Co4 Nb1 Ru1 (space group #216), +1.5% biaxial (111) strain at constant perpendicular cell length by rSCAN → net spin moment 1.23 μB/atom
Ag6 Au2 Mn1 (space group #2), [100] axis strained by +2%, remaining dimensions unchanged by HISS → net spin moment 0.52 μB/atom